At the GGA-PBEsol level, V2Rh3Ir3 (P-6m2) shows an electronic DOS in a window of about ±0.2 eV centered on the Fermi energy of 0.490 states/eV per atom, a G_VRH of 179.5 GPa, a Young's modulus E in the Hill approximation of 454.0 GPa, an elastic modulus C11 of 587.7 GPa, an elastic modulus C12 of 193.5 GPa and an elastic modulus C13 of 176.4 GPa.